Computed values

At the PBEsol level, Si: silicon with 2 Si added, in charge state +2, structure d2ffb7 shows a total energy change from the initial state of 0.16 eV.